## bare α-Al2O3(0001), surface Al atom (bonded to 3 O, and to F of the adsorbate; 0.5 Å above the adsorbate-free surface's top heavy atom) beside reacted HF (split into F (on Al) and H (on O)), coverage 0.73 per nm²
HSE06 ΔSCF on r²SCAN+rVV10 geometries results
remark: its lab check passed, but had no case like this; its calibration, in a metal, may not carry over; other products may be lower
Al 2p3/2 binding energy (referenced to the vacuum level of the adsorbate-free surface, calibrated to one measured line): 78.54 eV